{"compound": "adlayer of TiCp on Si-terminated C49-TiSi2(021) (axes a < c < b)", "system": "simulation cell of 1.9 nm² in the surface plane", "method": "RPBE//rev-vdW-DF2", "remark": "not checked against measurements", "average formation energy per adsorbate at a coverage of 3.7 nm⁻², relative to bulk Ti and gas-phase CH4 and H2 [eV]": 5.18, "average formation energy per adsorbate at a coverage of 4.2 nm⁻², relative to bulk Ti and gas-phase CH4 and H2 [eV]": 5.46}